First-principles data

| crystal | case | theory | remark | QTAIM charge of the attacked Ca center [e] | Bader charge of the leaving oxygen [e] | Bader charge on the O atom of the molecule [e] | QTAIM charge of the transferred H atom [e] |
|---|---|---|---|---|---|---|---|
| amorphous-phase CaMgSi2O6 | reaction Ca-O + H2O → Ca-OH + H-O of one molecule with one Ca-O bond, at one 2.27 Å bond picked as typical, with the attacked Ca bonded to 6 O, and the leaving O to 1 Si and 2 Ca at angles of 117° and 135° to the bond, at the transition state | r2SCAN+rVV10 | a learned potential made the glass; other bonds change too; the attacked bond doesn't fully break | 1.60 | -1.45 | -1.38 | 0.62 |